Simulation summary

* Li3ClI2 (Imm2): SCAN+rVV10 ΔHf -1.73 eV/atom
* MnLaSbO6 (P312), at p = 6 GPa: DFT-r2SCAN (remark: doubtful) direction-averaged hole mass mh (harmonic mean) 2.703 m_0
* BiSrK (P4/nmm): AM05 ΔHf -0.72 eV/atom
* ordered Hf0.5Zr0.5Al2 (F-43m): DFT-PBEsol theoretical band-gap energy 0.00 eV
* Bi2GaZr2Hf4 (Amm2): HISS DOS within ~0.2 eV of EF 0.197 states/eV per atom
* Ir5Ge (C2/m): DFT-PBEsol mean radius of the first coordination shell around the iridium site 2.788 angstrom
* C18H10Cl2 (P-1): HISS theoretical band-gap energy 1.93 eV
* SnGeS2Se2 (Cm), biaxial ε∥ = +1%, (100) plane: HSE06+D3 average volume per atom 23.6 Å^3/atom
* Mn4SnC2As (P-6m2), on the lattice of Mn4GeC2As: DFT (LDA) total magnetic moment per atom 0.56 μ_B/atom
* Mg4Ag2Au4InHg (P2/m): DFT-HSE06 ΔHf -0.39 eV/atom
* InLi2CuF6 (R3): AM05 DOS within ~0.2 eV of EF 0.798 states/eV per atom
* Al5Zn (Cmmm): DFT-PBEsol average volume per atom 15.9 Å^3/atom
* PbScIO6 (P312): DFT-r2SCAN (remark: doubtful: two programs disagree under PBEsol) ⟨dNN⟩ 1.986 angstrom
* Rh3CoAs4P4 (P1): AM05 (remark: doubtful: it includes the strain energy of another functional's geometry) ΔHf -0.58 eV/atom
* TiHfCa3O7 (I4mm): LAK theoretical band-gap energy 2.33 eV
* MnAlB (Cmmm): SG4 DOS within ~0.2 eV of EF 0.492 states/eV per atom
* MoMnSr2O6 (I4/m): DFT-PBEsol (remark: doubtful) ΔHf -2.51 eV/atom
* InKO2 (R-3m): DFT-PBEsol (remark: without LO-TO splitting) highest-frequency Γ mode without LO–TO splitting 507 cm^-1
* Ti2AlRuN4 (P-6m2): PET-OMat-S (machine-learned potential) (remark: without LO-TO splitting) highest-frequency Γ mode without LO–TO splitting 706 cm^-1
* C6H6In2F2Se4 (P-1), at p = 1 GPa: r2SCANh theoretical band-gap energy 3.69 eV
* Al4GaInSe6 (Cm), [010], [001] shear strain component = +3.38%: r2SCAN+D3(BJ) ΔE vs. the undeformed cell 0.716 meV atom⁻¹, shear component of the stress tensor 0.270 GPa
* LaRbSe2 (R-3m): DFT-PBEsol direction-averaged hole mass mh (harmonic mean) 0.596 m_0, G_Hill 19.83 GPa, E_Hill 49.96 GPa, elastic modulus C11 67.07 GPa, elastic modulus C12 20.46 GPa
* NbTiSi4 (C2/m), biaxial ε∥ = +3%, (001) plane: DFT-HSE06 theoretical band-gap energy 0.00 eV
* AlRu6Ni (P4/mmm): DFT-PBEsol elastic modulus C33 407.7 GPa, elastic modulus C44 157.9 GPa, Poisson's ratio from the Hill-averaged bulk and shear moduli 0.311, longitudinal acoustic velocity (polycrystalline average) 6.447 km s⁻¹, isotropic aggregate VS 3.379 km s⁻¹, ΘD (elastic) 477.4 K